| Formula | Space group | Case | Functional | Remark | Energy of substitution [eV] |
|---|---|---|---|---|---|
| hafnium telluride Hf<sub>5</sub>Te<sub>4</sub> | I4/m | chlorine-for-tellurium substitution (Cl<sub>Te</sub>), 1 in 12 | MACE-MPA-0 (machine-learned potential) | - | 0.54 |
| LaYPt2 | Amm2 | Zr substituting for La, 1 in 6 | optB88-vdW | doubtful: it includes the strain energy of another functional's geometry | 0.44 |
| ordered Cd<sub>0.5</sub>Hg<sub>0.5</sub>S | P3m1 | iodine-for-sulfur substitution (I<sub>S</sub>) (next to 4 Cd), 1 in 16 | HSE | doubtful: it includes the strain energy of another functional's geometry | 1.17 |
| iridium silicide Ir<sub>2</sub>Si | Pnma | lithium-for-silicon substitution (Li<sub>Si</sub>), 1 in 8 | GGA-PBEsol | - | 1.43 |